Computed values

crystal  symmetry  case  functional  remark  result  measured
ZrTiN2  R-3m  neutral N vacancy, 28-atom cell  DFT-r2SCAN  -  N(E) within ~0.4 eV of E_F 0.402 states/eV per atom  -
Na2Au2TeSe  Amm2  (010) surface, 9.3 Å film  DFT-PBE  -  calculated minimum vertical band gap 2.095 eV  -
fcc Pd  -  neutral hydrogen interstitial, 27-atom cell, from the pure elements  DFT-PBE  -  E_f -0.10 eV  -
Mo2S3Se  P3m1  P substituting for S (site 3 of 3), 1 in 12  DFT (LDA)  doubtful: it includes the strain energy of another functional's geometry  substitution energy 1.73 eV  -
InGaZnO4  R3m  (11-20) surface, 8.4 Å film  HSE06+D3(BJ)-ATM  -  conduction band minimum below the vacuum level 4.22 eV  -
marcasite-type RuTe₂  Pnnm, #58  (010) facet, 6.4 Å film  DFT-PBEsol  -  surface energy per unit area 1.13 J/m^2  -
ordered TiGa₀.₅Al₀.₅  Pmmm, #47  -  PET-MAD-S 1.6 (machine-learned potential)  without LO-TO splitting  highest-frequency Γ mode without LO–TO splitting 334 cm^-1  -
HfWO₅  Pmma, #51  neutral tungsten on the hafnium site, 28-atom cell  DFT-PBEsol  doubtful: the moment doesn't fit the electron count, so bands are partly filled on this k-mesh  calculated widest band gap in the vicinity of the Fermi level 0.870 eV; calculated HOMO-LUMO gap 0.000 eV  -
ordered In₀.₅Ga₀.₅Se  R3m, #160  -  PBE+D3(BJ)  -  formation energy from the elements -0.49 eV/atom  -
InGaAsBi  R3m, #160  (112̄0) facet, 6.7 Å film  DFT-PBE  -  conduction band minimum below the vacuum level 4.26 eV  -
TaS₂  R3̄m, #166  2D form, 1 layer  RPBE  -  calculated E_g 0.00 eV  -
HfPtSi₂  Pmn2₁, #31  (010) facet, 22.8 Å film  DFT-PBEsol  -  work function 3.81 eV  -
K₂PtC₂  P3̄m1, #164  boron substitutional on carbon, 8.33% B  DFT-PBEsol  doubtful  total spin magnetic moment of the cell 1 μB; largest single-site spin moment (m_max) 0.259 μB  -
ordered SnS₁.₅Se₀.₅  Ima2, #46  neutral tin self-interstitial, 24-atom cell  DFT-PBE  -  greatest distance moved by any host atom 0.142 Å  -
Ga₃Al₃P₅As  P1, #1  zinc substitutional on aluminum (next to 2 As and 2 P), 1 in 6  MACE-MPA-0 (machine-learned potential)  -  substitution energy 0.78 eV  -
TiZrNTe₂  R3m, #160  -  PBE+D3(BJ)  -  formation energy from the elements -1.09 eV/atom  -
MgCdZn₂Si₂O₈  C2/m, #12  -  TPSS  doubtful: it includes the strain energy of another functional's geometry  mixing energy relative to MgZnSiO₄ and CdZnSiO₄ in the Imma structure 15.59 meV atom⁻¹  -
NiPt  P6̄m2, #187  (112̄0) facet, 6.7 Å film  DFT-r2SCAN  -  N(E) within ~0.2 eV of E_F 0.668 states/eV per atom; spin polarization P close to the Fermi level -44.62 %; largest single-site spin moment (m_max) 0.996 μB  -
CaMgF4  P4/mmm  -  DFT-PBE  -  cell volume per atom 12.2 Å³ per atom  -
beta-Li₃Sb  -  lead substitutional on lithium (next to 8 Li), 8.33% Pb  mBJ  -  calculated widest band gap in the vicinity of the Fermi level 0.301 eV; calculated HOMO-LUMO gap 0.000 eV  undoped Li3Sb (β, Fm-3m): band gap 1.25 eV
CuNbO₃  C2/m, #12  (100) facet, 10.2 Å film  DFT-HSE06  -  conduction band minimum below the vacuum level 3.74 eV  -
La₅Pb₃  P6₃/mcm, #193  strontium substitutional on lanthanum (8-fold site), 1 in 20  DFT-r2SCAN  -  lattice parameter a 9.585 Å; length of lattice vector c 7.174 Å; average nearest-neighbor distance at the 8-coordinate dopant site 3.524 Å; change in average atomic volume 0.415 %  -
orthorhombic PtSi  Pnma, #62  (010) facet, 3.6 Å film  DFT-PBE  doubtful  N(E) within ~0.4 eV of E_F 0.549 states/eV per atom  -
PbAs₂O₆  P3̄1m, #162  -  DFT (LDA)  -  cell volume per atom 12.3 Å³ per atom  -